{"compound": "GeSiC2", "space_group": "R3m, rhombohedral", "system": "P = 20 GPa", "method": "r2SCAN+D3(BJ)", "mean atomic volume [A^3/atom]": 10.6}
{"compound": "LaHfAs2", "space_group": "R-3m", "method": "HSE06 hybrid DFT", "mean atomic volume [A^3/atom]": 23.8}
{"compound": "YScGa2N4", "space_group": "P4/mmm", "method": "vdW-DF3-opt1", "mean atomic volume [A^3/atom]": 11.6}
{"compound": "Sr5Se4Te", "space_group": "Immm, orthorhombic", "system": "uniaxial strain ∥ [001]: +3.6%", "method": "PET-OMat-S (machine-learned potential)", "mean atomic volume [A^3/atom]": 33.2}
{"compound": "LiScBaSSe2", "space_group": "Cmcm, orthorhombic", "system": "-1% equibiaxial strain in (100)", "method": "HISS", "mean atomic volume [A^3/atom]": 23.0}
{"compound": "RhPdNi2Ge2", "space_group": "P4mm", "method": "DFT (PBEsol)", "mean atomic volume [A^3/atom]": 13.0}
{"compound": "TiHfSi", "space_group": "Fmmm, orthorhombic", "method": "r2SCAN+SOC", "mean atomic volume [A^3/atom]": 17.0}
{"compound": "In3MgBa2", "space_group": "Cm, monoclinic", "system": "-0.75% equibiaxial strain in (001)", "method": "DFT (PBEsol)", "mean atomic volume [A^3/atom]": 31.3}
{"compound": "GeTa3C3Sn", "space_group": "Amm2", "method": "DFT-LDA", "mean atomic volume [A^3/atom]": 16.1}
{"compound": "IrLaCa2Sr", "space_group": "P4/mmm, tetragonal", "method": "vdW-DF", "mean atomic volume [A^3/atom]": 37.4}
{"compound": "AuRhTi", "space_group": "C2/c, monoclinic", "method": "r2SCAN meta-GGA", "mean atomic volume [A^3/atom]": 15.6}
{"compound": "MgAs2O6", "space_group": "P-31m, trigonal", "method": "DFT (PBEsol)", "mean atomic volume [A^3/atom]": 10.1}